First-principles data

Compound  Symmetry  System  Theory  Remark  Result
HfTi₃O₈  Cmmm  -1.5% uniaxial strain along [010]  PET-OMat-S (machine-learned potential)  -  elastic strain energy 3.192 meV/atom; σ (uniaxial, tension positive) -6.170 GPa
Fe₈Co₅Pd₃  Cmm2  -3% biaxial strain in the (001) plane  EAM (force field)  doubtful: it relaxed to a cell whose proportions differ from the given one's by over 8%  elastic strain energy 25.38 meV/atom; average in-plane stress (tensile positive) -12.15 GPa
ZrMoP  P-62m  +1.6% biaxial strain in the (0001) plane, other dimensions held  GGA-PBE  doubtful: it includes the strain energy of another functional's geometry  elastic strain energy -7.873 meV/atom
CoCu5Sn6  P-3m1  +1% uniaxial strain along [1-100]  PET-OMat-S (machine-learned potential)  -  elastic strain energy 0.370 meV/atom; σ (uniaxial, tension positive) 0.612 GPa
10H-SiC  P3m1  +3.6% uniaxial strain along [1-100], other dimensions held  r²SCAN  doubtful  elastic strain energy 20.74 meV/atom
PdNiSi  P-62m  +4.5% uniaxial strain along [0001]  PET-OMat-S (machine-learned potential)  -  elastic strain energy 8.185 meV/atom; σ (uniaxial, tension positive) 4.928 GPa
Hf₃ZrTiN₅  Imm2  +2.25% shear strain between [010] and [100]  PET-OMAD-S (machine-learned potential)  -  elastic strain energy 1.793 meV/atom; shearing stress (τ) 2.328 GPa
Co₄Cu₃  P3m1  +3% shear strain between [1-100] and [11-20]  MEAM (force field)  -  elastic strain energy 2.474 meV/atom; shearing stress (τ) 2.311 GPa